crystal  system  method  remark  In 3d core-level binding energy shift relative to the In average in the defect-free film [eV]
a-In–Ga–Zn–O with cation ratio In:Ga:Zn = 4:1:1  In atom (neighbours O at 2.12, 2.14, 2.15, 2.19 and 2.21 Å; H at 1.95 Å; nearest metal Ga at 3.09 Å; 1.95 Å from the defect) at an O vacancy holding one H (charge +1; as H on metal; the missing O was bonded to 3 In and 1 Ga; nearest metals In at 2.2 Å, In at 2.3 Å, Zn at 2.8 Å, In at 2.8 Å and Ga at 3.3 Å)  r²SCAN ΔSCF  not checked against measurements; a learned potential made the glass; without the cell's charged background, about 0.2 eV higher per unit of positive charge  -0.09